Calculated properties

Within r2SCAN, a neutral missing W atom (Va$_\text{W}$) in WV$_{6}$Ge (#200) (32-atom supercell, elemental reference states) is found to have a defect formation energy of 2.87 eV. Within HSE06, a neutral Ge vacancy in Y4Ir7Ge6 (Im-3m) (34-atom cell, from the pure elements) (remark: doubtful: it includes the strain energy of another functional's geometry) is found to have a defect formation energy of 3.62 eV. Within r²SCAN+D3(BJ)-ATM, a neutral As vacancy (site 1 of 6) in InAl3PAs3 (P3m1) (48-atom cell, from the pure elements) (remark: doubtful: it includes the strain energy of another functional's geometry) is found to have a defect formation energy of 4.12 eV. Within r²SCAN+SOC, a neutral missing Al atom (v$_\text{Al}$) (8-fold site) in Al$_{3}$NiPt$_{4}$Y$_{2}$ (#115) (30-atom supercell, elemental reference states) is found to have a defect formation energy of 2.38 eV. A neutral Rb interstitial in Rb2Li4SbBi (Pmm2) (32-atom cell, from the pure elements) was studied in HSE06 (remark: doubtful: it includes the strain energy of another functional's geometry), where its defect formation energy equals 1.81 eV. A neutral Sb-on-As antisite defect (Sb$_\text{As}$) in Sb$_{3}$AsTe$_{3}$ (#12) (42-atom supercell, elemental reference states) was studied in PET-OMAD-S (machine-learned potential) (remark: doubtful: it includes the strain energy of another functional's geometry), where its defect formation energy equals -0.36 eV. A neutral Al-on-Ga antisite defect (Al$_\text{Ga}$) (site 2 of 6) in AlGa$_{6}$N$_{3}$P$_{4}$ (#160) (42-atom supercell, elemental reference states) was studied in OFR2 (remark: doubtful: it includes the strain energy of another functional's geometry), where its defect formation energy equals -0.34 eV. Within r²SCAN+SOC, a neutral Si vacancy (site 2 of 7) in Ge3Si13 (P1) (32-atom cell, Si-rich) (remark: doubtful: it includes the strain energy of another functional's geometry) is found to have a defect formation energy of 3.66 eV. Within HSE06, a neutral Se-on-Bi antisite defect (Se$_\text{Bi}$) in β-KP$_{2}$BiSe$_{6}$ (40-atom supercell, elemental reference states) is found to have a defect formation energy of 2.40 eV. A neutral Mo-on-S antisite (next to 1 Re and 2 Ta) in a sheet of TaMoReS6 (27-atom cell, from the pure elements) was studied in r2SCAN, where its defect formation energy equals 5.44 eV. Within LDA, a neutral Ge vacancy (site 1 of 3) in Ge7C (R3m) (under -1.6% of biaxial strain in the (111) plane, 32-atom cell, Ge-rich) (remark: doubtful: it includes the strain energy of another functional's geometry) is found to have a defect formation energy of 2.03 eV. A neutral missing Ti atom (Va$_\text{Ti}$) (site 2 of 2) in VTi$_{2}$ZrN$_{4}$ (#22) (32-atom supercell, elemental reference states) was studied in r²SCAN+rVV10, where its defect formation energy equals 3.03 eV.